Relaxed structures from a DFT study of N on As's site at the Ga core of the perfect 60° dislocation in GaAs (F-43m)

They can include metastable forms and reference structures, such as a clean host or a free molecule. Learned potentials proposed many of the starting structures, and made any amorphous part.

The defect in the dipole's cell (As287Ga288N, charge -1, net moment 0.2 μB), relaxed in r2SCAN:
576
Lattice="18.9511 -19.7375 -0.8986 22.6495 19.7375 0.508 0 0 16.0337" pbc="T T T"
As 24.794 -0.41 -0.174
Ga 27.017 0.49 -0.161
As 23.029 -3.691 0.026
Ga 18.332 -2.885 0.005
Ga 25.337 -2.829 0.036
Ga 23.188 -6.152 0.148
As 16.093 -3.767 0.085
As 20.641 -16.86 0.198
Ga 23.021 -16.021 0.198
As 23.191 -13.551 0.23
As 25.612 -10.254 0.233
Ga 20.929 -9.445 0.219
As 20.881 -6.984 0.164
As 27.967 -6.879 0.217
Ga 16.252 -6.215 0.219
As 30.357 -3.377 0.212
N 30.284 2.624 0.179
Ga 16.097 -16.044 0.252
As 16.271 -13.588 0.309
Ga 18.574 -12.743 0.253
Ga 25.555 -12.749 0.252
As 18.625 -10.285 0.259
Ga 27.956 -9.404 0.279
Ga 30.305 -5.934 0.289
Ga 14.027 -9.533 0.369
As 13.994 -7.098 0.377
Ga 11.643 -3.028 0.407
As 11.135 -0.653 0.384
As 11.74 -10.38 0.485
Ga 32.886 -2.685 0.486
Ga 9.472 -6.386 0.609
As 40.419 -0.435 0.65
Ga 31.929 3.653 0.636
As 7.162 -7.075 0.715
As 9.47 -4.001 0.738
Ga 35.855 0.437 0.693
As 33.45 -0.271 0.751
As 36.435 2.864 0.812
Ga 5.172 -2.865 0.868
Ga 34.344 6.924 0.92
Ga 1.19 0.439 1.036
As 32.036 6.12 0.976
As 5.709 -0.445 1.064
Ga 8.135 0.329 1.065
As 8.821 2.745 1.137
Ga 29.815 10.251 1.152
Ga 11.357 3.459 1.275
As 11.314 6.013 1.259
Ga 13.651 6.937 1.341
Ga 27.6 7.004 1.277
As 27.535 9.44 1.269
As 13.656 9.46 1.287
Ga 25.338 13.574 1.336
As 18.406 6.152 1.43
As 25.319 6.182 1.391
Ga 20.715 6.979 1.43
As 20.67 9.443 1.389
Ga 16.003 10.282 1.359
Ga 22.977 10.276 1.363
As 23.03 12.735 1.379
As 16.064 12.769 1.358
Ga 18.424 13.564 1.396
As 18.618 16.027 1.448
As 25.507 16.03 1.411
As 16.254 2.835 1.484
Ga 18.561 3.685 1.523
Ga 25.486 3.738 1.507
Ga 20.99 16.864 1.455
As 14.443 -0.547 1.556
As 23.233 2.866 1.559
Ga 16.673 0.384 1.686
As 21.352 -0.436 1.784
As 28.355 -0.143 1.835
Ga 23.61 0.423 1.791
Ga 29.961 1.766 1.926
As 19.519 -3.715 2.03
Ga 21.799 -2.876 1.999
As 26.648 -3.566 2.079
Ga 14.927 -2.938 2.071
Ga 28.993 -2.585 2.125
As 17.19 -16.887 2.238
Ga 19.526 -16.023 2.208
Ga 22.04 -12.723 2.234
As 22.101 -10.255 2.225
Ga 24.433 -9.423 2.226
As 17.417 -7.017 2.222
As 24.41 -6.941 2.166
Ga 19.696 -6.17 2.158
Ga 26.74 -6.062 2.194
As 19.71 -13.563 2.25
Ga 15.153 -12.738 2.316
As 29.119 -10.297 2.3
Ga 17.472 -9.465 2.263
As 31.477 -6.859 2.317
As 15.188 -10.304 2.358
Ga 12.859 -6.292 2.397
As 12.745 -3.874 2.388
Ga 10.616 -9.574 2.511
Ga 33.857 -6.096 2.454
As 34.009 -3.617 2.497
As 10.604 -7.165 2.58
Ga 36.439 -2.855 2.556
Ga 6.078 -6.224 2.742
As 36.956 -0.425 2.67
Ga 39.335 0.416 2.662
Ga 32.196 0.81 2.671
As 6.161 -3.79 2.845
Ga 8.462 -3.104 2.784
As 32.999 3.116 2.81
Ga 35.316 3.796 2.777
As 35.509 6.207 2.909
As 2.27 -0.419 3.032
Ga 30.963 6.99 3.017
As 9.048 -0.734 3.091
Ga 4.648 0.434 3.066
As 5.204 2.864 3.098
Ga 7.652 3.627 3.135
As 30.955 9.417 3.108
Ga 28.839 3.587 3.187
As 7.76 6.122 3.161
As 28.732 6.077 3.211
Ga 10.139 6.908 3.24
As 12.668 2.707 3.32
Ga 12.488 10.346 3.269
Ga 26.407 10.278 3.277
As 26.431 12.72 3.322
Ga 13.146 0.234 3.44
Ga 14.99 3.64 3.443
As 14.878 6.128 3.371
As 21.883 6.158 3.442
Ga 17.209 6.969 3.418
Ga 24.167 6.999 3.391
As 17.18 9.447 3.373
As 24.116 9.451 3.36
Ga 19.511 10.264 3.391
As 19.574 12.731 3.397
Ga 21.903 13.562 3.391
As 22.099 16.022 3.448
Ga 24.434 16.882 3.429
Ga 22.052 3.7 3.54
As 19.77 2.859 3.557
As 26.558 2.919 3.552
As 17.894 -0.445 3.741
Ga 20.156 0.41 3.748
As 24.803 -0.435 3.835
Ga 27.016 0.506 3.758
As 23.016 -3.706 4.033
Ga 18.336 -2.881 4.013
Ga 25.324 -2.856 4.041
As 16.097 -3.756 4.094
As 20.643 -16.864 4.2
Ga 16.054 -16.046 4.225
Ga 23.022 -16.023 4.204
As 23.19 -13.554 4.237
As 25.61 -10.259 4.24
Ga 20.921 -9.452 4.224
As 20.872 -6.992 4.17
As 27.962 -6.89 4.221
Ga 16.262 -6.199 4.226
Ga 23.18 -6.165 4.153
As 30.334 -3.386 4.203
As 16.253 -13.591 4.306
Ga 25.554 -12.753 4.259
Ga 18.561 -12.749 4.255
As 18.615 -10.29 4.262
Ga 27.955 -9.411 4.283
Ga 30.3 -5.943 4.284
Ga 14.057 -9.493 4.379
As 14.007 -7.069 4.387
Ga 11.644 -3.034 4.412
As 11.136 -0.658 4.392
As 11.775 -10.305 4.502
Ga 32.857 -2.677 4.478
Ga 9.472 -6.394 4.611
As 33.365 -0.235 4.608
Ga 35.805 0.454 4.636
As 7.165 -7.092 4.711
As 9.471 -4.007 4.742
As 40.426 -0.439 4.651
As 36.371 2.877 4.759
Ga 5.174 -2.865 4.874
Ga 32.082 3.943 4.943
Ga 34.419 7.024 4.942
Ga 1.195 0.435 5.041
As 32.111 6.335 5.039
As 5.711 -0.445 5.07
Ga 8.137 0.33 5.072
As 8.823 2.746 5.145
Ga 29.819 10.228 5.136
Ga 27.593 6.982 5.207
As 27.534 9.425 5.246
As 29.85 3.138 5.324
Ga 11.359 3.46 5.283
As 11.315 6.014 5.267
Ga 13.653 6.936 5.349
As 13.657 9.46 5.294
Ga 25.338 13.577 5.339
As 18.407 6.153 5.439
As 25.311 6.181 5.398
Ga 20.716 6.98 5.439
As 20.672 9.443 5.397
Ga 16.004 10.281 5.366
Ga 22.978 10.277 5.368
As 23.031 12.735 5.386
As 16.066 12.769 5.36
Ga 18.427 13.562 5.402
As 25.508 16.032 5.417
As 16.255 2.838 5.495
Ga 18.561 3.687 5.534
Ga 25.42 3.74 5.517
As 18.622 16.025 5.451
Ga 20.995 16.86 5.461
As 14.446 -0.54 5.567
As 23.188 2.857 5.583
Ga 16.678 0.388 5.699
As 21.36 -0.439 5.795
As 28.256 -0.34 5.843
Ga 23.62 0.421 5.796
As 19.52 -3.715 6.04
Ga 21.799 -2.88 6.009
As 26.608 -3.642 6.09
Ga 14.932 -2.929 6.081
As 17.169 -16.882 6.214
Ga 19.513 -16.027 6.199
Ga 22.033 -12.732 6.239
As 22.091 -10.266 6.232
Ga 24.422 -9.443 6.234
As 17.419 -7.015 6.23
As 24.39 -6.968 6.175
Ga 19.698 -6.17 6.167
Ga 26.718 -6.117 6.204
Ga 28.954 -2.732 6.151
Ga 30.247 0.924 6.154
As 19.701 -13.567 6.251
Ga 15.169 -12.738 6.329
As 29.118 -10.299 6.308
Ga 17.479 -9.463 6.273
As 31.475 -6.86 6.32
As 15.195 -10.302 6.367
Ga 12.87 -6.271 6.41
As 12.749 -3.857 6.4
Ga 10.637 -9.532 6.53
Ga 33.854 -6.096 6.451
As 34.012 -3.61 6.478
As 10.614 -7.131 6.594
Ga 36.443 -2.849 6.552
As 36.929 -0.413 6.625
Ga 39.32 0.42 6.644
Ga 6.082 -6.231 6.741
As 6.163 -3.794 6.849
Ga 8.464 -3.105 6.788
Ga 32.564 0.698 6.76
Ga 35.442 3.776 6.823
As 33.161 3.065 6.911
As 35.53 6.2 6.924
As 2.276 -0.423 7.038
As 9.048 -0.733 7.098
Ga 4.652 0.433 7.072
As 5.206 2.863 7.103
Ga 7.653 3.626 7.142
Ga 30.992 7.101 7.074
As 30.964 9.505 7.137
As 7.76 6.121 7.169
Ga 10.139 6.907 7.248
As 12.67 2.712 7.33
Ga 28.736 3.94 7.288
As 28.703 6.336 7.264
Ga 12.488 10.345 7.275
Ga 26.408 10.274 7.267
As 26.434 12.718 7.321
Ga 13.146 0.24 7.448
As 14.879 6.131 7.38
Ga 17.21 6.969 7.428
Ga 24.168 7.005 7.402
As 17.183 9.446 7.379
As 24.116 9.454 7.368
Ga 19.514 10.263 7.4
As 19.576 12.729 7.404
Ga 21.906 13.561 7.399
Ga 24.438 16.878 7.437
As 26.585 2.919 7.525
Ga 14.993 3.644 7.455
As 21.885 6.159 7.453
As 22.102 16.02 7.455
As 19.76 2.858 7.575
Ga 22.034 3.701 7.566
As 17.904 -0.441 7.753
As 24.83 -0.422 7.846
Ga 20.171 0.411 7.763
Ga 27.058 0.503 7.818
As 23.021 -3.699 8.044
Ga 18.34 -2.877 8.023
As 16.101 -3.752 8.104
Ga 25.332 -2.858 8.056
As 20.64 -16.862 8.195
Ga 16.123 -16.042 8.246
Ga 23.02 -16.025 8.206
As 23.187 -13.556 8.243
As 25.607 -10.265 8.249
Ga 20.928 -9.448 8.234
As 20.876 -6.986 8.18
As 27.96 -6.903 8.233
Ga 16.268 -6.195 8.235
Ga 23.184 -6.162 8.164
As 30.341 -3.414 8.224
As 16.275 -13.585 8.319
Ga 25.552 -12.756 8.267
Ga 18.577 -12.742 8.265
As 18.624 -10.285 8.273
Ga 27.954 -9.421 8.295
Ga 30.304 -5.966 8.3
Ga 14.068 -9.487 8.388
As 14.013 -7.063 8.397
Ga 11.645 -3.021 8.425
As 11.134 -0.647 8.402
As 11.786 -10.298 8.512
Ga 32.89 -2.737 8.492
Ga 9.476 -6.375 8.626
As 40.42 -0.433 8.639
As 7.165 -7.057 8.731
As 33.532 -0.326 8.711
Ga 35.925 0.433 8.674
As 9.473 -3.992 8.755
As 36.469 2.861 8.801
Ga 5.175 -2.868 8.88
Ga 1.192 0.437 9.039
Ga 32.145 3.95 8.953
Ga 34.441 7.031 8.951
As 5.709 -0.447 9.08
Ga 8.135 0.328 9.081
As 32.131 6.341 9.052
As 8.82 2.746 9.154
As 29.91 3.114 9.208
Ga 29.819 10.271 9.168
Ga 11.356 3.461 9.292
As 11.314 6.014 9.276
Ga 27.556 7.099 9.282
As 13.655 9.461 9.302
As 27.519 9.511 9.282
Ga 25.343 13.566 9.35
As 25.315 6.188 9.409
Ga 13.651 6.938 9.358
As 20.675 9.444 9.408
Ga 16.004 10.28 9.369
Ga 22.983 10.278 9.382
As 23.032 12.735 9.397
As 16.065 12.766 9.359
Ga 18.426 13.563 9.405
As 18.624 16.028 9.448
As 25.51 16.025 9.427
As 16.257 2.842 9.509
Ga 25.452 3.739 9.524
As 18.409 6.156 9.451
Ga 20.72 6.981 9.452
Ga 20.996 16.864 9.464
As 14.445 -0.538 9.573
As 23.214 2.863 9.588
Ga 18.565 3.69 9.555
Ga 16.676 0.391 9.705
As 21.389 -0.428 9.81
Ga 23.66 0.427 9.825
As 28.275 -0.33 9.9
As 19.527 -3.707 10.049
Ga 21.807 -2.87 10.022
As 26.617 -3.634 10.104
Ga 14.933 -2.926 10.09
Ga 30.284 0.915 10.143
As 17.222 -16.887 10.232
Ga 19.547 -16.023 10.212
Ga 22.04 -12.727 10.249
As 22.096 -10.261 10.242
Ga 24.426 -9.438 10.244
As 17.425 -7.01 10.24
As 24.394 -6.962 10.185
Ga 19.704 -6.163 10.177
Ga 26.722 -6.111 10.214
Ga 28.968 -2.736 10.17
As 19.713 -13.562 10.263
Ga 15.185 -12.732 10.339
As 29.117 -10.302 10.32
Ga 17.487 -9.458 10.283
As 31.474 -6.867 10.339
As 15.204 -10.297 10.377
Ga 12.873 -6.268 10.418
As 12.751 -3.854 10.409
Ga 10.642 -9.528 10.54
Ga 33.861 -6.126 10.462
As 34.03 -3.654 10.495
As 10.617 -7.128 10.603
Ga 36.46 -2.868 10.565
As 37.002 -0.44 10.66
Ga 39.369 0.416 10.663
Ga 6.077 -6.216 10.761
Ga 8.462 -3.1 10.803
Ga 32.604 0.717 10.751
Ga 35.487 3.782 10.828
As 6.16 -3.783 10.864
As 33.207 3.074 10.911
As 35.548 6.206 10.932
As 2.262 -0.418 11.046
As 9.047 -0.73 11.11
Ga 4.643 0.432 11.08
As 5.196 2.863 11.112
Ga 31.009 7.1 11.091
As 30.971 9.505 11.147
Ga 7.647 3.624 11.151
Ga 28.785 3.927 11.204
As 7.757 6.119 11.179
As 12.666 2.711 11.338
As 28.721 6.328 11.255
Ga 10.136 6.904 11.258
Ga 12.486 10.34 11.288
Ga 26.403 10.288 11.319
As 14.878 6.132 11.389
Ga 17.209 6.974 11.436
Ga 24.174 7 11.418
As 17.18 9.452 11.388
As 24.117 9.452 11.383
Ga 19.512 10.269 11.408
As 19.573 12.736 11.412
As 26.431 12.728 11.35
Ga 21.904 13.567 11.408
Ga 24.435 16.88 11.445
Ga 13.145 0.239 11.456
As 26.628 2.93 11.53
Ga 14.987 3.644 11.463
As 21.891 6.159 11.466
As 22.097 16.027 11.464
As 19.789 2.866 11.587
Ga 22.077 3.703 11.589
As 17.902 -0.438 11.754
Ga 20.166 0.416 11.763
As 24.893 -0.392 11.877
Ga 27.149 0.532 11.929
Ga 18.341 -2.874 12.031
As 16.103 -3.75 12.112
As 23.035 -3.684 12.054
Ga 25.347 -2.832 12.073
As 20.641 -16.861 12.22
Ga 16.153 -16.041 12.248
Ga 23.021 -16.023 12.223
Ga 20.932 -9.441 12.245
As 20.883 -6.979 12.19
As 27.963 -6.893 12.244
Ga 16.27 -6.193 12.244
Ga 23.192 -6.148 12.175
As 30.342 -3.397 12.247
As 16.282 -13.584 12.331
As 23.19 -13.554 12.255
Ga 25.554 -12.753 12.277
Ga 18.582 -12.738 12.276
As 18.628 -10.281 12.284
As 25.61 -10.26 12.259
Ga 27.955 -9.413 12.305
Ga 30.303 -5.952 12.316
Ga 14.071 -9.485 12.396
As 14.015 -7.061 12.405
Ga 11.644 -3.024 12.434
As 11.135 -0.649 12.412
As 11.79 -10.296 12.519
Ga 32.892 -2.762 12.487
Ga 9.475 -6.382 12.636
As 7.163 -7.065 12.739
As 33.567 -0.373 12.665
As 40.422 -0.433 12.676
Ga 35.947 0.423 12.676
As 9.471 -3.997 12.764
As 36.512 2.851 12.797
Ga 5.17 -2.863 12.894
Ga 32.16 3.939 12.936
Ga 34.445 7.033 12.956
As 5.704 -0.443 13.089
Ga 8.132 0.33 13.091
Ga 1.193 0.438 13.061
As 29.941 3.09 13.105
As 32.144 6.335 13.063
As 8.817 2.746 13.163
Ga 29.816 10.262 13.175
Ga 11.354 3.46 13.301
As 11.313 6.014 13.285
Ga 27.593 7.016 13.318
As 13.655 9.46 13.314
As 27.536 9.451 13.303
As 25.325 6.181 13.423
Ga 13.65 6.937 13.367
As 20.67 9.446 13.415
Ga 16.004 10.281 13.385
Ga 22.977 10.279 13.391
As 23.029 12.738 13.406
As 16.064 12.767 13.382
Ga 18.425 13.562 13.42
Ga 25.336 13.578 13.368
As 25.505 16.034 13.439
As 16.255 2.839 13.511
As 18.407 6.156 13.456
Ga 20.717 6.983 13.459
As 18.623 16.026 13.473
Ga 20.995 16.865 13.48
As 14.445 -0.541 13.581
As 23.279 2.876 13.609
Ga 18.562 3.688 13.553
Ga 25.548 3.742 13.577
Ga 16.675 0.388 13.711
As 21.369 -0.427 13.803
Ga 23.631 0.43 13.81
Ga 21.806 -2.868 14.027
As 28.432 -0.175 14.012
As 19.526 -3.708 14.057
As 26.65 -3.582 14.111
Ga 14.931 -2.931 14.098
Ga 19.53 -16.023 14.234
As 17.424 -7.011 14.249
As 24.408 -6.944 14.194
Ga 19.703 -6.163 14.186
Ga 26.737 -6.071 14.222
Ga 28.996 -2.618 14.191
As 17.193 -16.882 14.267
As 19.712 -13.562 14.276
Ga 22.042 -12.723 14.259
As 22.101 -10.255 14.251
As 29.119 -10.297 14.329
Ga 17.484 -9.457 14.294
Ga 24.432 -9.424 14.252
As 31.475 -6.858 14.35
Ga 15.183 -12.729 14.351
As 15.201 -10.297 14.386
Ga 12.868 -6.275 14.427
As 12.749 -3.861 14.417
Ga 10.636 -9.538 14.546
Ga 33.857 -6.104 14.482
As 34.015 -3.624 14.525
As 10.614 -7.138 14.612
Ga 36.445 -2.855 14.581
As 36.952 -0.424 14.709
Ga 39.334 0.421 14.69
Ga 32.672 0.624 14.685
Ga 30.381 1.245 14.689
Ga 6.076 -6.224 14.771
Ga 8.461 -3.103 14.81
As 33.316 2.993 14.808
Ga 35.542 3.796 14.814
As 6.16 -3.789 14.872
As 35.549 6.207 14.938
As 9.046 -0.733 15.117
As 2.269 -0.417 15.061
Ga 4.646 0.435 15.093
As 5.202 2.865 15.125
Ga 30.993 7.103 15.089
Ga 7.65 3.627 15.162
As 7.759 6.122 15.188
As 30.966 9.502 15.153
As 12.667 2.709 15.345
Ga 29.008 3.781 15.283
As 28.754 6.218 15.302
Ga 10.138 6.908 15.268
Ga 12.488 10.346 15.297
Ga 26.408 10.272 15.318
As 14.877 6.129 15.396
Ga 17.208 6.97 15.444
Ga 24.172 7.001 15.425
As 17.179 9.448 15.399
As 24.115 9.451 15.388
Ga 19.51 10.266 15.418
As 19.572 12.732 15.424
As 26.431 12.717 15.353
Ga 21.902 13.565 15.418
Ga 13.145 0.235 15.464
Ga 14.988 3.641 15.469
As 21.887 6.157 15.469
As 22.097 16.024 15.476
Ga 24.433 16.885 15.458
As 19.776 2.859 15.581
As 26.74 2.937 15.596
Ga 22.06 3.698 15.573
As 17.896 -0.447 15.762
Ga 20.16 0.41 15.768
